Calculated properties

the reaction H2* + Cl* → HCl* + H* on Al-terminated NiAl(100) by r²SCAN+rVV10//rev-vdW-DF2 (remark: the same calculation in rev-vdW-DF2 missed its lab check; only an estimate, as no saddle converged; a reactant or product has no intact minimum) → ΔE‡ from the separately adsorbed reactants 1.59 eV
diamond cubic Si (Fd-3m), Au on Si's site next to Ga on Si's site, charge 0, spin 1, about C3v symmetry, nucleus: Si with 4 Si at 2.35 to 2.36 Å, 7.72 Å from the atom with the most spin, mean of 6 alike by PBEsol on HSE06 geometries (remark: the ground state is unsure; the isotropic part lacks core polarization) → isotropic part of the ²⁹Si hyperfine tensor -3.12 MHz, anisotropic ²⁹Si hyperfine constant b (A∥ = a + 2b) -1.03 MHz
amorphous ternary oxide containing indium and gallium in a mole ratio of 3 to 1, In atom (bonded to 6 O; 3.73 Å from the defect) at an O vacancy holding two H (charge 0; as two H on metals; the missing O was bonded to 4 In; nearest metals In at 2.2 Å, In at 2.2 Å, In at 2.2 Å, In at 2.4 Å and In at 3.7 Å) by DFT (r2SCAN) (remark: not checked against measurements; a learned potential made the glass; with the core hole its sign may differ) → initial-state indium 1s core-electron binding energy minus its mean value in the film without defects 0.33 eV, defect-induced initial-state shift in the In 1s binding energy of the same atom -0.05 eV
bare Al(111) surface, ordered monolayer of the phosphonic acid C6H7O3P (R-PO(OH)2 → RPO3* + H2, R = phenyl), 3.63 molecules per square nanometre, with 1 in the computational cell by rev-vdW-DF2 → avg. no. of bonds to substrate 3 per molecule, mean bond length between adsorbate O and surface Al 1.86 Å
a-HfO$_2$ with OH coverage of 6.7 nm⁻², N atom (in C8H24N4Ta; bonded to 2 C and Ta, and to Hf of the surface) of the adsorbed product of the step O-H* + Ta(NMe2)5 → O-Ta(NMe2)4* + HNMe2, 0.84 nm⁻² coverage by r²SCAN ΔSCF on r²SCAN+rVV10 geometries (remark: its lab check passed, but had no case like this; one small patch, and a learned potential made the glass; the product may have lower forms) → binding energy E$_b$ of the nitrogen 1s level with respect to the vacuum level of the surface without adsorbates (calibrated to one measured line) 402.85 eV
HCl adsorbed on Ni-terminated δ-Ni2Si(100) (axes b < a < c) precovered with 15.3 Si per nm², 1.05 nm² cell by RPBE//rev-vdW-DF2 (remark: the same calculation in rev-vdW-DF2 missed its lab check on clean surfaces) → adsorption energy (negative values indicate binding) 0.02 eV
shorted MIM capacitor with a wurtzite Al$_{0.67}$Sc$_{0.33}$N(0001) dielectric and Pt(111) electrodes, 8 cation planes thick, ordered alloy with zigzag chains of the rarer cation, fcc Pt strained to fit the film, abrupt single-domain model, polarized from bottom to top, with one N vacancy in the layer of cation plane 3 from the bottom, one per 55 Å², neutral cell by r²SCAN+rVV10 (remark: not checked against measurements) → distance from the vacancy to the nearest Sc atom after relaxation 2.07 Å, distance from the vacancy to the nearest N atom after relaxation 2.90 Å, distance from the vacancy to the nearest Al atom after relaxation 1.90 Å
complexation equilibrium [Ge(H$_2$O)$_4$]²⁺ + C$_4$H$_4$O$_6$²⁻ ⇌ [Ge(C$_4$H$_4$O$_6$)(H$_2$O)] + 3 H$_2$O in water, ligand, in any protonation state: L-tartrate by r²SCAN-D4/SMD//B3LYP-D4 with 12 explicit outer waters (remark: the same calculation in ωB97M-V/SMD missed its lab check; the method's mean absolute error on like measurements is 2.9 log units) → binding constant expressed as log10 K at 25 °C 13.3
AlCl3I* → AlCl2I* + Cl* on η2-CuAl(001) (Al/Cu-terminated, axis convention b < c < a) by harmonic transition-state theory on RPBE//rev-vdW-DF2 → log10(k$_1$/s⁻¹), forward step, T = 200 °C 12.5, log10(k$_1$/s⁻¹), forward step, T = 300 °C 12.5, log10(k$_1$/s⁻¹), forward step, T = 400 °C 12.5, base-10 logarithm of the per-site reverse rate constant in s⁻¹ at 300 °C and unit coverages 8.4
antipolar Pbca-Hf$_{0.75}$Zr$_{0.25}$O$_2$ with 3.12% of the host cations replaced by titanium, cell and ions relaxed to zero stress, single Hf$_{23}$Zr$_8$TiO$_{64}$ SQS cell by HSE06 on r²SCAN+rVV10 geometries (remark: not checked against measurements) → highest occupied energy level vs. that of the polar Pca2_1 polymorph, aligned on the anions -0.12 eV, CBM position referenced to the CBM of the polar Pca21 phase, using anion alignment -0.03 eV
a 3-atom Ir cluster on bare Ge(100), with buckled dimers (p(2×2)), lowest form found, including any reaction with the surface by r²SCAN+rVV10 (remark: this method missed its lab check; may include a change of the surface itself; an atom lies within the surface; the lowest form lies wholly beneath the top layer; it reacts with the surface, and a lower structure may well be missing) → binding energy per atom relative to isolated adatoms (positive = bound) 0.44 eV, excess energy per atom relative to the bulk metal 0.29 eV
SiH$_3$Cl* → SiH$_2$Cl* + H* step on Si-terminated t-MoSi$_2$(112) at a PF$_3$ precoverage of 4.0 nm⁻², lateral cell area: 1.24 nm² by harmonic transition-state theory on rev-vdW-DF2 (remark: this method missed its lab check on clean surfaces' barriers; the layer has a lower arrangement that the search missed; the search may have missed a lower arrangement of the layer) → log10 γ (reaction probability per gas-phase collision with the surface, no blocking by the layer, 300 °C) -4.6
amorphous ternary oxide containing indium and gallium in a mole ratio of 1 to 1, O atom (neighbours Ga at 1.85 Å (which has 4 O), In at 2.00 Å (5 O), In at 2.03 Å (5 O); 2.68 Å from the defect) at an O vacancy holding one H (charge +1; as H on metal; the missing O was bonded to 3 In and 1 Ga; nearest metals Ga at 1.9 Å, In at 2.3 Å, In at 2.6 Å, In at 2.7 Å and Ga at 3.6 Å) by DFT (r2SCAN) (remark: such values missed their lab check; a learned potential made the glass) → ¹⁷O quadrupolar coupling constant C_Q 5.43 MHz, quadrupole asymmetry parameter η 0.35
elementary step Ni(CH$_2$CHCH$_2$)$_2$* → Ni(CH$_2$CHCH$_2$)(CH$_2$CHCH)* + H* on NiSi(111) (Ni/Si termination, I precoverage 5.2 nm⁻²), lateral cell area: 1.16 nm² by rev-vdW-DF2 (remark: the layer rearranges into a higher form than its reference, and a lower one may exist) → d(C–H) at the transition state for the bond being cleaved 1.53 Å, TS imaginary mode frequency with a frozen slab (absolute value) 900 1/cm, total net Bader charge of the adsorbed species in the TS geometry -1.54 e, ZPE correction to E$_a$,fwd -0.22 eV
Zr-site Ge in amorphous Ru$_{50}$Zr$_{50}$, unweighted average over sites by DFT (r2SCAN) (remark: a learned potential made the glass) → Bader charge of Ge -0.27 e, Ge Bader volume 16.5 Å^3, magnetic moment of the germanium atom, m(Ge) 0 μB, shortest interatomic distance from Ge 2.55 Å
a-Si$_3$N$_4$ with 4.3 F/nm² and 4.3 NH/nm², N atom (bonded to 2 C and Hf; one of 3 alike) of intact adsorbed Hf(NMe2)4, 0.86 nm⁻² coverage by HSE06 ΔSCF on r²SCAN+rVV10 geometries (remark: its lab check passed, but had no case like this; one small patch, and a learned potential made the glass; the surface is metastable, as it has a lower form) → binding energy E$_b$ of the nitrogen 1s level with respect to the vacuum level of the surface without adsorbates (calibrated to one measured line) 402.89 eV, N 1s core-level shift with respect to the substrate line -0.02 eV
gaseous ZnMe(SiMe3), name: methyl(trimethylsilyl)zinc by CCSD(T)//ωB97X-D3(BJ) (remark: not checked against measurements) → IP_vert 8.32 eV, adiabatic IP 7.78 eV
vacant O site near the interface of SiO$_2$ on the (001) surface of Si$_{0.5}$Ge$_{0.5}$ strained to Si, depth 1.8 Å in a-SiO$_2$ from interface 1, 2-fold Si-coordinated site, E$_F$ = E$_V$(Si$_{0.5}$Ge$_{0.5}$), O$_2$ molecule as reference by DFT (r2SCAN) (remark: one site in one model; not checked against measurements) → formation energy, charge state 0 5.28 eV
amorphous ternary oxide containing gallium and zinc in a mole ratio of 2 to 1, O atom (bonded to 2 Ga and 1 Zn; 3.65 Å from the defect) at interstitial H (charge -1; as H on metal; nearest metals Ga at 1.6 Å, Zn at 1.9 Å, Ga at 3.0 Å, Ga at 3.3 Å and Ga at 3.6 Å) by LAK on r²SCAN geometries (remark: such values missed their lab check; a learned potential made the glass; usually not the lowest form at this charge; includes a lasting rearrangement of the glass; the sign means little, as η is near 1) → ¹⁷O quadrupolar coupling constant C_Q 4.27 MHz
H-terminated Si$_{0.5}$Ge$_{0.5}$(100)-(2×1) (one H per dimer atom), loss peak (mostly the Ge-H stretch of GeH bonded to three Si) in the infrared difference spectrum (after less before, reacting groups only, field normal to the surface, 20 cm-1 line width) of the step Si-H* + Hf(NEtMe)4 → Si-Hf(NEtMe)3* + HNEtMe, A$_{cell}$ = 1.2 nm² by r²SCAN+rVV10 (remark: not checked against measurements; one random arrangement of the alloy; the product may have lower forms) → integrated IR intensity of a single line as high as the loss peak, per cell 46 km/mol
metal–ferroelectric–metal stack (P4mm PbTiO$_3$ (001) film, NiAl (001) electrodes with Ni termination, short-circuited), film 16 cation planes thick, bottom/top terminal layers TiO$_2$/PbO, CsCl-type NiAl electrodes adopting the film's in-plane lattice parameter, abrupt, single-domain by PBEsol on r²SCAN+rVV10 geometries (remark: not checked against measurements; carriers spilled into the film in r2SCAN+rVV10, so barriers and fields reflect a pinned band edge, not the interface) → difference in average electron barrier height of the two interfaces (polarization up minus down) 0.41 eV
c-BN, Au interstitial defect, under the most favourable growth conditions for the dopant, Δμ_Au = 0 eV relative to the elemental phase by r²SCAN with HSE06 band edges (remark: a lower state may be missing; an unsure finite-size correction; the guest may have taken a host atom's site; not checked against measurements) → formation energy at the VBM for charge state +3 16.59 eV, formation energy at the VBM for charge state +2 16.71 eV
the gas-phase dissociative electron attachment e⁻ + Sc(NMe2)3 → Sc(NMe2)2⁻ + NMe2 by ωB97M-V//ωB97X-D3(BJ) (remark: not checked against measurements) → thermodynamic threshold energy at 0 K 3.14 eV
In-Ga-Zn oxide (amorphous, 2:1:2 metal atomic ratio), O atom (bonded to 2 In and 1 Ga; 3.26 Å from the defect) at interstitial H (charge -1; as a hydroxyl; nearest metals In at 2.6 Å, In at 2.7 Å, Ga at 2.7 Å, In at 2.8 Å and In at 3.0 Å) by LAK on r²SCAN geometries (remark: such values missed their lab check; a learned potential made the glass; it may ionize in a larger cell; metals trap two of the electrons, and in HSE06 such forms are almost never as stable as charge +1; includes a lasting rearrangement of the glass) → ¹⁷O quadrupolar coupling constant C_Q 4.18 MHz
loss of one H atom from adsorbed AlHCl2 to the surface, forming AlCl2* and H*, on Al-terminated Ni2Al3(10-11) by optB88-vdW//rev-vdW-DF2 (remark: the same calculation in rev-vdW-DF2 missed its lab check) → energy barrier for the surface reaction from the adsorbed initial state 0.51 eV, apparent activation barrier, referenced to the gas-phase reactant -1.96 eV
isolated Ni adatom on Rh(100) by transition-state theory on RPBE with r²SCAN+rVV10's prefactor (remark: the same calculation in r2SCAN+rVV10 missed its lab check on barriers) → hopping rate per path in the easiest direction at 25 °C 3.4 s⁻¹, hopping rate per path in the easiest direction at 100 °C 900 s⁻¹, hopping rate per path in the easiest direction at 250 °C 520000 s⁻¹, hopping rate per path in the easiest direction at 400 °C 1.8e+07 s⁻¹
Mo((CH3)3CN)2Cl2 adsorbed on Mo(110) precovered with 14.3 Al per nm², lateral cell area: 1.75 nm² by rev-vdW-DF2 (remark: an adsorbed state may be short-lived; it may split as it lands) → net atoms-in-molecules (AIM) charge of the adsorbate -2.96 e, adsorption-induced work function change -0.65 eV, highest adsorbate normal-mode frequency (harmonic approximation) 3033 1/cm
4H-SiC(0001), with one OH on each top Si atom, ordered monolayer of the aminosilane C12H29NSi (O-H* + R-SiMe2(NMe2) → O-SiMe2R* + HNMe2, R = octyl) by r²SCAN+rVV10 on rev-vdW-DF2 geometries (remark: this kind of calculation missed its lab check; on the hexagonally stacked one of this polytype's two terraces) → molecular areal density of lowest energy per molecule (candidates 2.04, 2.44 and 3.05) 2.04 molecules/nm²
a 6-atom Bi cluster on bare TiC(100), lowest form found, unreacted with the surface by RPBE (remark: the same calculation in r2SCAN+rVV10 missed its lab check; a larger cell may hold a lower, longer shape) → binding energy per atom relative to isolated adatoms (positive = bound) 0.49 eV, energy cost of splitting off one atom as an isolated adatom 0.20 eV, per-atom atomisation energy of the adsorbed cluster into gas-phase atoms, leaving the clean slab 2.15 eV, binding energy relative to separate adsorbed clusters of 4 and 2 atoms (positive if bound) -0.24 eV, binding energy relative to separate adsorbed clusters of 3 and 3 atoms (positive if bound) -0.12 eV
cubic Sc2O3 (Ia-3), Ru on Sc's site, on the 8a site with 6 O neighbours at a mean 2.12 Å by hybrid DFT (HSE06) → shortest Ru–O bond length, q = -1 2.17 Å, Δr(Ru) from the lattice site, q = -1 0.00 Å, shortest Ru–O bond length, q = -3 2.12 Å, Δr(Ru) from the lattice site, q = -3 0.33 Å
gas-phase reaction between PtCl2(CO)2 and GeH3 yielding PtCl(CO)2 and GeH3Cl by abstraction by transition-state theory with Eckart tunneling on ωB97M-V//ωB97X-D3(BJ) (remark: not checked against measurements; overstated, as the saddle lies below the reactants; strong spin-orbit coupling is left out) → log10 k$_{HPL}$ at 100 °C (k in cm³/molecule/s) -10.2, log10 k$_{HPL}$ at 200 °C (k in cm³/molecule/s) -10.8, log10 k$_{HPL}$ at 300 °C (k in cm³/molecule/s) -11.3, log10 k$_{HPL}$ at 400 °C (k in cm³/molecule/s) -11.6
W substituting for Al at the Σ3 (111)[1-10] symmetric tilt grain boundary in CsCl-type RuAl, 3.24 solute atoms per nm² by DFT (r2SCAN) (remark: the solute's site lies off the boundary plane) → shortest tungsten-ruthenium distance 2.54 Å, shortest tungsten-aluminum distance 3.01 Å, tungsten solute charge by Bader partitioning 0.85 e, normal expansion relative to the clean grain boundary 0.10 Å